gaseous WCl4(OH)⁻, triplet, anion of: tetrachloro(hydroxo)tungsten
functional: ωB97X-D3(BJ)
shortest centre–ligand W–Cl bond distance: 2.302 angstrom
longest W–Cl distance from the central atom to a ligand: 2.429 angstrom
interatomic distance d(W-O): 1.888 angstrom
smallest Cl–W–Cl bond angle: 91 °
maximum Cl-W-Cl angle: 176 °
min ∠Cl-W-O: 85 °

GaAs (001) (clean, c(4x4) beta reconstruction), neutral C atom on As's site, 1.28 nm² cell
functional: RPBE//r2SCAN+rVV10
remark: r2SCAN+rVV10 missed its lab check; may include the trapping of the dopant's carrier
segregation energy from the eighth atomic layer to the top atomic layer (negative if favourable): 0.36 eV
segregation energy from the eighth atomic layer to the second atomic layer (a fourfold site next to two anions) (negative if favourable): 0.06 eV
segregation energy from the eighth atomic layer to the second atomic layer (a threefold site next to one anion) (negative if favourable): 0.15 eV
segregation energy from the eighth atomic layer to the fourth atomic layer (negative if favourable): -0.34 eV
segregation energy from the eighth atomic layer to the sixth atomic layer (negative if favourable): 0.07 eV

La-doped HfO2/SiO2 dielectric stack on the (001) surface of silicon, mean line of the regular Si atoms inside the amorphous SiO2 on the channel's lower face in a stack
functional: r2SCAN ΔSCF on HSE06 geometries
remark: one small model of the interface; includes this model's interface dipole
E_B(Si 2p) relative to E_VBM(Si), calibrated to one measured peak: 103.03 eV

Ti cluster of 2 atoms on θ-TaN(0001) with the next N layer fully replaced by NH, lowest form found, including any reaction with the surface
functional: RPBE
remark: the same calculation in r2SCAN+rVV10 missed its lab check; it reacts with the surface, and a lower structure may well be missing; an idealized termination
E_b/n relative to isolated adatoms (positive = attractive): -0.02 eV
energy per metal atom referenced to the bulk phase of the metal: -1.33 eV
average binding energy per atom of the supported cluster, free-atom reference (positive = bound): 6.14 eV

P21/c HfO2 with 6.25% of the cations replaced by In and 6.25% by Ta, stress-free, one quasi-random Hf28In2Ta2O64 cell
functional: r2SCAN+rVV10
remark: not checked against measurements
direction-averaged optical permittivity: 4.63

Pb-doped monoclinic Hf0.5Zr0.5O2 (P21/c) with Pb on 9.38% of cation sites and charge-compensating vacancies on 4.69% of O sites, stress-free, one quasi-random Zr15Hf14Pb3O61 cell
functional: r2SCAN+rVV10
average Bader charge of Pb: 1.38 e
average Bader charge of Hf: 2.71 e
average Bader charge of Zr: 2.68 e
average Bader charge of O: -1.35 e

gaseous AsEt, name: ethylarsenic
functional: r2SCAN-D4//ωB97X-D3(BJ)
adiabatic IP: 8.53 eV

HfF4 adsorbed on OH-terminated amorphous HfO2 (6.7 OH nm⁻²), coverage 0.84 per nm², intact
functional: r2SCAN+rVV10
remark: one small patch, and a learned potential made the glass
length of the shortest adsorbate-to-surface F-Hf bond: 2.17 angstrom
length of the shortest adsorbate-to-surface Hf-O bond: 2.16 angstrom
shortest hydrogen bond donated by surface O-H groups, H···F distance: 1.81 angstrom
maximum change in Hf–F bond length upon adsorption: 0.226 angstrom

first transition state encountered when HF and H3O⁺ jointly cleave the In-O bond of InF2(H2O)-OIn(OH)2(H2O) (a cluster representing In2O3) in aqueous solution, 3 further explicit waters, etchant at 1 mol/L, its parts already together, a path on which the metal first binds the new group; at this point: In-F forms
functional: ωB97M-V/SMD//B3LYP-D4
In(central)–O(leaving) Wiberg index: 0.44
IAO charge on the central In atom: 1.69 e
IAO charge on the leaving O: -0.88 e
Wiberg bond index of the forming In–F bond: 0.08

gaseous AlMe(SiH3)⁻, anion of: methyl(silyl)aluminium
functional: ωB97M-V//ωB97X-D3(BJ)
ground state multiplicity M: 1

reactant-side complex (gas-phase ligand exchange, WOF4 + AlH3 → WH(O)F3 + AlH2F), singlet
functional: ωB97M-V//ωB97X-D3(BJ)
remark: not checked against measurements
H(298 K) − ΣH(free reactants, 298 K): -88.1 kJ/mol

SiOCH, modeled as methylated amorphous SiO2 with 2.8 Si-CH3 and 1.4 OH per nm², reaction C-H* + RuO4 → C-(RuO4·H)* at a full inhibitor layer of butyltrihydroxysilane (bound by Si(nBu)(OH)3 → SiC4H11O3* + H*; 2.8 per nm²), less one molecule per cell,, 1.45 nm² cell
functional: rev-vdW-DF2//r2SCAN+rVV10
remark: not checked against measurements; one patch of a glass that a learned potential made; the slab may have a lower form
transition-state energy referenced to the reactants at infinite separation: 0.63 eV
energy barrier with respect to the adsorbed state: 1.26 eV
ΔE_TS, inhibited minus uninhibited surface, each at its best site: -0.19 eV
reaction energy from the separated reactants to the adsorbed products: -0.83 eV

Si(110) surface covered with adsorbed chlorine, neutral P atom on Si's site, 1.25 nm² cell
functional: r2SCAN+rVV10
remark: this method missed its lab check; includes the strain of a crowded layer
ΔE_seg from layer 6 to the surface layer, negative when the atom prefers the surface layer: 0.31 eV
energy change on moving the atom from the sixth layer to the second layer: -0.10 eV
subsurface segregation energy from layer 6 to layer 3, negative if favored: 0.00 eV
E(layer 4) − E(layer 6): -0.03 eV
segregation energy from the sixth atomic layer to the top atomic layer, with that site's Cl gone to the gas as ½ Cl2 (negative if favourable): 0.25 eV

ZrO2 (T phase, P42/nmc symmetry), clamped to the polar phase's (011) plane at -3% biaxial strain, in its own lowest orientation
functional: DFT-LDA
remark: not checked against measurements
shortest axis of the pseudocubic unit cell: 5.010 angstrom
intermediate pseudocubic lattice constant: 5.057 angstrom
longest pseudocubic lattice parameter: 5.090 angstrom

gaseous SnMe2I2⁺, doublet, rearranged, cation of: diiododimethyltin
functional: ωB97X-D3(BJ)
minimum internuclear distance r_min(Sn–C): 2.102 angstrom
minimum internuclear distance r_min(Sn–I): 2.702 angstrom

unmodified TiN (100) surface, ordered monolayer of the amine C18H39N (R-NH2 → RNH2*, R = octadecyl), 3.74 molecules per nm², 1 per cell
functional: r2SCAN+rVV10 on rev-vdW-DF2 geometries
remark: this kind of calculation missed its lab check; such changes were mostly too negative
work function change upon coating: -1.50 eV

interstitial O in the subsurface of Al/Sc-terminated Al3Sc(111), the most weakly bound atom of an adsorbed layer of 10.3 O atoms/nm² (9 per cell), with the others left on the surface, most stable site 2.15 to 4.3 Å deep
functional: rev-vdW-DF2
remark: the layer reconstructs the surface, and other reconstructions may be lower
maximal host-lattice displacement u_max produced jointly by all O atoms in the cell: 0.84 angstrom
elastic energy stored in the cell's host lattice by all its oxygen atoms: 1.98 eV

diamond cubic silicon (space group #227), Bi substitutional (Bi_Si), net spin 0 μB at charge +1 and 1 μB at charge 0
functional: hybrid DFT (HSE06)
remark: depends on the cell's size; such values missed their lab check
luminescence band width at 0 K for capture of a hole by the defect with charge 0: 0.05 eV

InGaZnO4 in the amorphous phase, O atom (bonded to 2 In and 2 Ga; 2.87 Å from the defect) at an O vacancy holding one H (charge -1; as H on metal; the missing O was bonded to 2 Ga and 1 Zn; nearest metals Zn at 1.6 Å, Ga at 1.8 Å, Ga at 1.9 Å, Zn at 3.2 Å and In at 3.3 Å)
functional: DFT (r2SCAN)
remark: such values missed their lab check; a learned potential made the glass; it may ionize in a larger cell; metals trap two of the electrons, and in HSE06 such forms are almost never as stable as charge +1
¹⁷O quadrupole coupling constant (C_Q): 3.30 MHz
quadrupolar asymmetry: 0.50

surface reaction Al(Me-amd)Cl(ads) → Al(Me-amd)(ads) + Cl(ads) on IrAl(110) with mixed Al/Ir termination, Me-amd: N,N'-dimethylacetamidinate
functional: harmonic transition-state theory on optB88-vdW//rev-vdW-DF2
remark: the same calculation in rev-vdW-DF2 missed its lab check on barriers
log10 k_f(200 °C) in s⁻¹: 9.8
log10 k_f(300 °C) in s⁻¹: 10.8
log10 k_f(400 °C) in s⁻¹: 11.5
log₁₀(k_−1/s⁻¹), reverse step, per site with θ = 1 for each reacting adsorbate, T = 300 °C: 10.1

deprotonation of [MoF(OH)3(H2O)2] to [MoF(OH)4(H2O)]⁻ and H⁺ in aqueous solution
functional: r2SCAN-D4/SMD//B3LYP-D4 with 12 explicit outer waters
remark: the same calculation in ωB97M-V/SMD missed its lab check; the method's mean absolute error on like measurements is 2.6 log units
acidity constant pK_a at 25 °C: 4.8

NiF3 (nickel trifluoride) (space group #148)
functional: optB88-vdW//rev-vdW-DF2
remark: open d shells are described poorly without a U; only collinear orders in a small cell were searched
net magnetisation per formula unit: 1 Bohr magnetons
site magnetic moment (max.): 1.34 Bohr magnetons

amorphous SiCN:H with a hydrogen content of 39 at.% (simulation cell Si36N22C28H54), one Xe atom, at one cell's lowest site, centred 2.79 Å from the nearest atom of the undisturbed glass, closest contact Xe to H 2.84 Å
functional: PBE0-D3(BJ) on r2SCAN+rVV10 geometries
remark: not checked against measurements; the glass is a bond-switching model
solution energy (relative to the free gas, negative if bound): -0.43 eV

bare Mo(110) surface, surface Mo atom (bonded to 10 Mo, and to Cl and Si of the adsorbate; 0.1 Å above the adsorbate-free surface's top heavy atom) beside the adsorbed product of the step SiCl4 → SiCl3* + Cl*, coverage 0.89 per nm²
functional: RPBE ΔSCF on r2SCAN+rVV10 geometries
remark: its lab check passed, but had no case like this; the product may have lower forms
Mo 3d5/2 binding energy (referenced to the Fermi level, calibrated to one measured line): 227.83 eV
XPS chemical shift of Mo 3d5/2 from the substrate component: -0.07 eV